Calculated properties

When Zn3P2 (P42/nmc) is measured, the formation enthalpy is -159 kJ/mol (298 K, relative to white phosphorus). With DFT-HSE06, we obtain for tetragonal Zn₃P₂ (remark: doubtful: it includes the strain energy of another functional's geometry) a formation energy of -0.28 eV per atom.
Calculations on Al5GaP4As2 (space group Cm) with DFT-PBEsol yield a formation energy of -0.50 eV per atom.
With r²SCAN+rVV10, we obtain for ordered Sn₀.₁₂₅Ge₀.₈₇₅Se (space group No. 8) a formation energy of -0.24 eV per atom.
Calculations on Pd₅Sc₄Y (space group No. 123) with DFT-HSE06 (remark: doubtful: it includes the strain energy of another functional's geometry) yield a formation energy of -1.04 eV per atom.
Calculations on VFe2PdPt5 (space group Fmm2) with MACE-MPA-0 (machine-learned potential) yield a formation energy of -0.34 eV per atom.
Calculations on Ru₃NbGe₂ (space group No. 123) with DFT-PBEsol yield a formation energy of -0.29 eV per atom.
With MS0, we obtain for Au4Si (space group I-42m) (remark: doubtful: it includes the strain energy of another functional's geometry) a formation energy of -0.03 eV per atom.
With DFT-r2SCAN, we obtain for HgCdBeTe₃ (space group No. 8) a formation energy of -0.38 eV per atom.
Calculations on PtNiRh₆ (space group No. 65) with DFT-HSE06 (remark: doubtful) yield a formation energy of -0.07 eV per atom.
With DFT-PBEsol, we obtain for VRhNiZn (space group P4mm) a formation energy of -0.31 eV per atom.
With DFT-PBEsol, we obtain for ZnNi₂Mo (space group No. 123) a formation energy of -0.16 eV per atom.
Calculations on Ni₃Fe₂Hf (space group No. 44) with RPA@PBEsol (remark: doubtful: it includes the strain energy of another functional's geometry) yield a formation energy of -0.21 eV per atom.
With r²SCAN+rVV10+SOC, we obtain for BaPtGa (space group P213) (remark: doubtful: it includes the strain energy of another functional's geometry) a formation energy of -0.87 eV per atom.
Calculations on Pd₅CoFe₄Ni₄ (space group No. 6) with DFT-HSE06 (remark: doubtful: it includes the strain energy of another functional's geometry) yield a formation energy of -0.13 eV per atom.
With DFT-r2SCAN, we obtain for BaSrAu2AsP (space group C2221) a formation energy of -0.96 eV per atom.
Calculations on Sr₂Si₂S₃O₃ (space group No. 69) with DFT-PBEsol yield a formation energy of -1.70 eV per atom.
With PET-OMat-S (machine-learned potential), we obtain for Rh₂SrSiGe (space group No. 129) a formation energy of -0.77 eV per atom.
Calculations on V₃Se₄ (space group No. 12) with DFT-PBEsol (remark: not the ground state) yield a formation energy of -0.78 eV per atom.
Calculations on BiSb₃V₄O₁₆ (space group No. 3) with DFT-PBEsol yield a formation energy of -1.91 eV per atom.
With DFT-r2SCAN, we obtain for GaFe₁₂Ge₃ (space group No. 44) (remark: doubtful: it includes the strain energy of another functional's geometry) a formation energy of -0.05 eV per atom.
With DFT-PBEsol, we obtain for GaAlS₂Se (space group No. 9) a formation energy of -0.81 eV per atom.
With MACE-MPA-0 (machine-learned potential), we obtain for FePd2Pt2 (space group Cm) a formation energy of -0.13 eV per atom.
Calculations on AgInP2Se6 (space group P-31c) with mBEEF (remark: doubtful: it includes the strain energy of another functional's geometry) yield a formation energy of -0.24 eV per atom.
Calculations on Pt₂La₈Se₂TeS₃ (space group No. 12) with DFT-r2SCAN yield a formation energy of -1.97 eV per atom.